An In atom (bonded to 6 O; 3.44 Å from the defect) at an O vacancy holding one H (charge +1; as H on metal; the missing O was bonded to 4 In; nearest metals In at 2.0 Å, In at 2.4 Å, In at 2.5 Å, In at 2.6 Å and In at 3.4 Å) in amorphous In2O3 was studied in DFT-r2SCAN (remark: such values missed their lab check, which had only other elements; a learned potential made the glass), where its quadrupole coupling C_Q of ¹¹⁵In equals 137 MHz and its field-gradient asymmetry η equals 0.69.

Within HSE06 on r2SCAN geometries, an In atom (bonded to 5 O; to 6 O without the defect; 2.39 Å from the defect) at an O vacancy (charge 0; the missing O was bonded to 2 In and 1 Ga; nearest metals In at 1.7 Å, Ga at 1.9 Å, In at 2.4 Å, In at 3.4 Å and In at 3.4 Å) in amorphous In-Ga oxide (In:Ga = 2:1) (remark: such values missed their lab check, which had only other elements; a learned potential made the glass; it may ionize in a larger cell; the sign means little, as η is near 1) is found to have a quadrupole coupling C_Q of ¹¹⁵In of -279 MHz.

Within LAK on r2SCAN geometries, an In atom (bonded to 5 O and 1 H; to 6 O without the defect; 1.90 Å from the defect) at an O vacancy holding two H (charge 0; as two H on metals; the missing O was bonded to 2 In and 1 Zn; nearest metals Zn at 2.0 Å, In at 2.2 Å, In at 2.5 Å, Zn at 2.7 Å and In at 3.5 Å) in amorphous In-Zn oxide (In:Zn = 5:1) (remark: such values missed their lab check, which had only other elements; a learned potential made the glass; includes a lasting rearrangement of the glass) is found to have a quadrupole coupling C_Q of ¹¹⁵In of -209 MHz.

Within r2SCAN with semicore states, an In atom (bonded to 6 O at 2.10 to 2.50 Å) in amorphous In-Zn-O with In:Zn = 2:1 (defect-free, quenched sample 5) (remark: such values missed their lab check, which had only other elements; a learned potential made the glass) is found to have a quadrupole coupling C_Q of ¹¹⁵In of -232 MHz.

An In atom (bonded to 7 O; to 6 O without the defect; 2.82 Å from the defect) at interstitial H (charge -1; as a hydroxyl; nearest metals In at 2.5 Å, In at 2.5 Å, In at 2.6 Å, In at 2.8 Å and In at 3.2 Å) in amorphous In-Ga-O with In:Ga = 3:1 was studied in HSE06 on r2SCAN geometries (remark: such values missed their lab check, which had only other elements; a learned potential made the glass; metals trap two of the electrons, and in HSE06 such forms are almost never as stable as charge +1; includes a lasting rearrangement of the glass; the sign means little, as η is near 1), where its quadrupole coupling C_Q of ¹¹⁵In equals 124 MHz.

Within r2SCAN with semicore states, an In atom (bonded to 7 O at 2.16 to 2.49 Å) in amorphous In-Zn-O with In:Zn = 1:2 (defect-free, quenched sample 3) (remark: such values missed their lab check, which had only other elements; a learned potential made the glass) is found to have a quadrupole coupling C_Q of ¹¹⁵In of 119 MHz.

An In atom (bonded to 5 O; 3.93 Å from the defect) at interstitial H (charge -1; as a hydroxyl; nearest metals In at 2.5 Å, In at 2.5 Å, Zn at 2.5 Å, In at 2.8 Å and In at 3.0 Å) in amorphous InGaZnO_x (In/Ga/Zn molar ratio 4/1/1) was studied in HSE06 on r2SCAN geometries (remark: such values missed their lab check, which had only other elements; a learned potential made the glass; metals trap two of the electrons, and in HSE06 such forms are almost never as stable as charge +1; includes a lasting rearrangement of the glass), where its quadrupole coupling C_Q of ¹¹⁵In equals -239 MHz.

Within LAK on r2SCAN geometries, an In atom (bonded to 5 O; 3.11 Å from the defect) at an O vacancy holding one H (charge +1; as H on metal; the missing O was bonded to 3 In; nearest metals In at 1.9 Å, In at 2.1 Å, In at 2.3 Å, In at 3.1 Å and Ga at 3.3 Å) in amorphous InGaZnO_x (In/Ga/Zn molar ratio 2/1/1) (remark: such values missed their lab check, which had only other elements; a learned potential made the glass) is found to have a quadrupole coupling C_Q of ¹¹⁵In of -114 MHz.

An In atom (bonded to 5 O; 3.69 Å from the defect) at an O vacancy (charge 0; the missing O was bonded to 2 In and 1 Ga; nearest metals Ga at 1.6 Å, In at 2.0 Å, In at 2.3 Å, In at 3.6 Å and In at 3.7 Å) in amorphous In-Ga-O with In:Ga = 1:1 was studied in DFT-r2SCAN (remark: such values missed their lab check, which had only other elements; a learned potential made the glass), where its quadrupole coupling C_Q of ¹¹⁵In equals -162 MHz and its field-gradient asymmetry η equals 0.49.

An In atom (bonded to 6 O; 3.76 Å from the defect) at interstitial H (charge +1; as a hydroxyl; nearest metals Zn at 2.2 Å, Zn at 2.4 Å, Zn at 2.4 Å, Zn at 2.5 Å and Zn at 3.2 Å) in amorphous InGaZnO_x (In/Ga/Zn molar ratio 2/1/3) was studied in HSE06 on r2SCAN geometries (remark: such values missed their lab check, which had only other elements; a learned potential made the glass; includes a lasting rearrangement of the glass), where its quadrupole coupling C_Q of ¹¹⁵In equals -392 MHz.

Within HSE06 on r2SCAN geometries, an In atom (bonded to 6 O; 3.31 Å from the defect) at interstitial H (charge -1; as a hydroxyl; nearest metals Ga at 2.3 Å, Ga at 2.5 Å, In at 2.5 Å, Ga at 2.9 Å and In at 3.0 Å) in amorphous In-Ga-O with In:Ga = 1:2 (remark: such values missed their lab check, which had only other elements; a learned potential made the glass; metals trap two of the electrons, and in HSE06 such forms are almost never as stable as charge +1; includes a lasting rearrangement of the glass) is found to have a quadrupole coupling C_Q of ¹¹⁵In of -175 MHz.

Within HSE06 on r2SCAN geometries, an In atom (bonded to 5 O; 3.13 Å from the defect) at interstitial H (charge -1; as H on metal; nearest metals Zn at 1.9 Å, Ga at 2.0 Å, In at 2.1 Å, In at 3.1 Å and In at 3.1 Å) in amorphous InGaZnO_x (In/Ga/Zn molar ratio 10/1/1) (remark: such values missed their lab check, which had only other elements; a learned potential made the glass; usually not the lowest form at this charge) is found to have a quadrupole coupling C_Q of ¹¹⁵In of -387 MHz.

Within DFT-r2SCAN, an In atom (bonded to 6 O; 3.51 Å from the defect) at an O vacancy holding one H (charge +1; as H on metal; the missing O was bonded to 3 In and 1 Zn; nearest metals In at 2.1 Å, In at 2.2 Å, Zn at 2.2 Å, In at 2.4 Å and Ga at 2.9 Å) in amorphous InGaZnO_x (In/Ga/Zn molar ratio 3/1/1) (remark: such values missed their lab check, which had only other elements; a learned potential made the glass) is found to have a quadrupole coupling C_Q of ¹¹⁵In of -189 MHz and a field-gradient asymmetry η of 0.25.

Within HSE06 on r2SCAN geometries, an In atom (with a share of the trapped electrons; neighbours O at 2.07, 2.22, 2.27 and 2.46 Å; nearest metal In at 2.87 Å; 2.97 Å from the defect) at interstitial H (charge -1; as a hydroxyl; nearest metals Zn at 2.5 Å, In at 2.8 Å, In at 3.0 Å, In at 3.1 Å and Zn at 3.2 Å) in amorphous InGaZnO_x (In/Ga/Zn molar ratio 2/1/2) (remark: such values missed their lab check, which had only other elements; a learned potential made the glass; metals trap two of the electrons, and in HSE06 such forms are almost never as stable as charge +1) is found to have a quadrupole coupling C_Q of ¹¹⁵In of -345 MHz and a field-gradient asymmetry η of 0.17.

An In atom (bonded to 5 O; to 6 O without the defect; 2.48 Å from the defect) at an O vacancy (charge +2; the missing O was bonded to 2 In, 1 Ga and 1 Zn; nearest metals In at 2.3 Å, In at 2.5 Å, Ga at 2.5 Å, Zn at 2.5 Å and In at 3.3 Å) in amorphous InGaZnO_x (In/Ga/Zn molar ratio 1/2/1) was studied in DFT-r2SCAN (remark: such values missed their lab check, which had only other elements; a learned potential made the glass), where its quadrupole coupling C_Q of ¹¹⁵In equals 345 MHz and its field-gradient asymmetry η equals 0.28.

An In atom (bonded to 6 O; 3.38 Å from the defect) at interstitial H (charge -1; as a hydroxyl; nearest metals In at 2.4 Å, In at 2.5 Å, Zn at 2.6 Å, Zn at 2.8 Å and In at 3.0 Å) in amorphous In-Zn oxide (In:Zn = 1:3) was studied in LAK on r2SCAN geometries (remark: such values missed their lab check, which had only other elements; a learned potential made the glass; it may ionize in a larger cell; metals trap two of the electrons, and in HSE06 such forms are almost never as stable as charge +1), where its quadrupole coupling C_Q of ¹¹⁵In equals -232 MHz.

An In atom (bonded to 5 O; 2.84 Å from the defect) at interstitial H (charge +1; as a hydroxyl; nearest metals Zn at 2.4 Å, Zn at 2.4 Å, Zn at 2.7 Å, In at 2.8 Å and Ga at 2.9 Å) in amorphous InGaZnO4 of low density (5.24 g/cm³) was studied in DFT-r2SCAN (remark: such values missed their lab check, which had only other elements; a learned potential made the glass; includes a lasting rearrangement of the glass), where its quadrupole coupling C_Q of ¹¹⁵In equals 140 MHz and its field-gradient asymmetry η equals 0.74.

Within LAK on r2SCAN geometries, an In atom (bonded to 6 O; 3.94 Å from the defect) at an O vacancy (charge 0; the missing O was bonded to 2 In and 2 Zn; nearest metals Zn at 1.5 Å, In at 1.9 Å, In at 2.0 Å, Zn at 2.9 Å and Zn at 3.5 Å) in amorphous InGaZnO_x (In/Ga/Zn molar ratio 5/1/3) (remark: such values missed their lab check, which had only other elements; a learned potential made the glass; the structure isn't a minimum in HSE06) is found to have a quadrupole coupling C_Q of ¹¹⁵In of -148 MHz.

Within LAK on r2SCAN geometries, an In atom (bonded to 5 O at 2.05 to 2.41 Å) in amorphous In-Ga-Zn oxide (In:Ga:Zn = 2:3:1) (defect-free, quenched sample 4) (remark: such values missed their lab check, which had only other elements; a learned potential made the glass; the sign means little, as η is near 1) is found to have a quadrupole coupling C_Q of ¹¹⁵In of -258 MHz.

Within LAK on r2SCAN geometries, an In atom (bonded to 6 O; 2.63 Å from the defect) at interstitial H (charge -1; as a hydroxyl; nearest metals Zn at 2.4 Å, Zn at 2.4 Å, In at 2.6 Å, Zn at 2.7 Å and In at 2.9 Å) in amorphous In-Zn oxide (In:Zn = 1:5) (remark: such values missed their lab check, which had only other elements; a learned potential made the glass; it may ionize in a larger cell; metals trap two of the electrons, and in HSE06 such forms are almost never as stable as charge +1) is found to have a quadrupole coupling C_Q of ¹¹⁵In of 198 MHz.

Within HSE06 on r2SCAN geometries, an In atom (bonded to 6 O; 3.76 Å from the defect) at an O vacancy holding one H (charge -1; as H on metal; the missing O was bonded to 2 In and 1 Ga; nearest metals In at 1.8 Å, In at 1.8 Å, Ga at 2.1 Å, In at 3.1 Å and Ga at 3.2 Å) in amorphous In-Ga-Zn oxide (In:Ga:Zn = 4:2:3) (remark: such values missed their lab check, which had only other elements; a learned potential made the glass; it may ionize in a larger cell; metals trap two of the electrons, and in HSE06 such forms are almost never as stable as charge +1) is found to have a quadrupole coupling C_Q of ¹¹⁵In of -132 MHz.

Within DFT-r2SCAN, an In atom (bonded to 6 O; 2.74 Å from the defect) at interstitial H (charge +1; as a hydroxyl; nearest metals Ga at 2.5 Å, In at 2.6 Å, Ga at 2.6 Å, In at 2.7 Å and In at 2.8 Å) in amorphous InGaZnO_x (In/Ga/Zn molar ratio 3/2/1) (remark: such values missed their lab check, which had only other elements; a learned potential made the glass) is found to have a quadrupole coupling C_Q of ¹¹⁵In of 198 MHz and a field-gradient asymmetry η of 0.74.

Within DFT-r2SCAN, an In atom (bonded to 6 O; 3.12 Å from the defect) at an O vacancy with one H 3.6 Å away (charge -1; as H on metal; the missing O was bonded to 3 In and 1 Ga; the metals nearest to the vacant site are Zn at 1.5 Å, Ga at 1.6 Å, In at 2.5 Å, Zn at 2.8 Å and Zn at 3.5 Å) in amorphous InGaZnO_x (In/Ga/Zn molar ratio 3/1/2) (remark: such values missed their lab check, which had only other elements; a learned potential made the glass; it may ionize in a larger cell; metals trap two of the electrons, and in HSE06 such forms are almost never as stable as charge +1) is found to have a quadrupole coupling C_Q of ¹¹⁵In of 127 MHz and a field-gradient asymmetry η of 0.73.